Calculated properties

Within r²SCAN, Mg₂CoNb₂O₈ [C2/c] is found to have a modulus of rigidity of 67 GPa and a Young's modulus of 176 GPa.
baddeleyite-type ScOF was studied in an optimally tuned hybrid, where its calculated band gap equals 7.46 eV.
Within r²SCAN, a (314)-oriented surface of MnGaAl₂ [P4₂/mnm] is found to have a surface energy of 1.45 J/m².
CoRu₃ [Pmmn] was studied in r²SCAN, where its total magnetic moment per atom equals 0.00 μ_B/atom.